We ran r2SCAN meta-GGA on Co2HfSi2 [I4/mmm] (+3% biaxial strain in the (100) plane, other dimensions held) and found that its average nearest-neighbor distance ⟨d<sub>NN</sub>⟩ is 2.382 Å, its d<sub>min</sub>(Si–first shell) is 2.248 Å and its first-shell Si bond distance (max.) is 2.407 Å.

We ran r2SCAN meta-GGA on Sn<sub>2</sub>Zn<sub>3</sub>SiP<sub>6</sub> [C2] (same cell size and shape as Zn<sub>3</sub>SiGe<sub>2</sub>P<sub>6</sub>) and found that its average nearest-neighbor distance ⟨d<sub>NN</sub>⟩ is 2.283 Å and its ⟨d<sub>NN</sub>⟩ (Sn site, 4-fold coordination) is 2.459 Å.

When AlP [P4<sub>2</sub>/mnm] (same cell size and shape as AlAs) is calculated with HSE06 hybrid DFT, the average nearest-neighbor distance ⟨d<sub>NN</sub>⟩ is 2.453 Å and the ⟨d<sub>NN</sub>⟩ (P site, 4-fold coordination) is 2.461 Å.

When ZnIrTa [Imm2] (same cell size and shape as TaIrAu) is calculated with r2SCAN meta-GGA, the average nearest-neighbor distance ⟨d<sub>NN</sub>⟩ is 2.783 Å and the ⟨d<sub>NN</sub>⟩ (Zn site, 12-fold coordination) is 2.845 Å.

We ran r2SCAN meta-GGA on AlYScN<sub>3</sub> [P-3m1] (same cell size and shape as ScInAlN<sub>3</sub>) and found that its average nearest-neighbor distance ⟨d<sub>NN</sub>⟩ is 2.183 Å and its ⟨d<sub>NN</sub>⟩ (Y site, 6-fold coordination) is 2.315 Å.

We ran GGA-PBEsol on RhIrCaO<sub>6</sub> [P312] (same cell size and shape as BaIrRhO<sub>6</sub>) and found that its average nearest-neighbor distance ⟨d<sub>NN</sub>⟩ is 2.022 Å and its ⟨d<sub>NN</sub>⟩ (Ca site, 6-fold coordination) is 2.592 Å.

When TiSnSiGeO<sub>7</sub> [P1] (same cell size and shape as SnHfSiGeO<sub>7</sub>) is calculated with HSE06 hybrid DFT, the average nearest-neighbor distance ⟨d<sub>NN</sub>⟩ is 1.764 Å and the ⟨d<sub>NN</sub>⟩ (Ti site, 6-fold coordination) is 2.038 Å.

We ran r2SCAN meta-GGA on LiO [C2/m] (ε = -3.6% along [010], all other strain components zero) and found that its average nearest-neighbor distance ⟨d<sub>NN</sub>⟩ is 1.708 Å, its d<sub>min</sub>(O–first shell) is 1.511 Å and its first-shell O bond distance (max.) is 1.511 Å.